{"formula": "rhombohedral ZrSiC2", "sg": "R3m", "xc": "r²SCAN", "volume [Å³/atom]": 13}